gaseous Ni(dmae)2, name: bis(2-dimethylaminoethoxo)nickel by PBE0-D3(BJ)//ωB97X-D3(BJ) -> electronic energy of the triplet relative to the singlet 0.05 eV